Computed values

crystal & case & method & remark & E$_{seg}$ relative to a substitutional site in bulk WSi$_{2}$ (negative if bound) [eV] \\
\hline
S substituting for Si at the coincidence interface of tetragonal WSi2(110) with Ti-terminated TiN(111) & substituting on the most compressed Si site, one solute atom per 0.71 nm², matched at 4:9 surface cells, rotated by 0.2°, TiN strained by 1.2% and 0.4% & r2SCAN & not checked against measurements; an idealized interface, with no sites tried inside the TiN & -1.43 \\
P substituting for Si at the (211) twin boundary in C11b WSi$_{2}$ & replacing the most tightly squeezed silicon atom, one solute atom for every 0.85 nm² & r2SCAN & not checked against measurements & -0.45 \\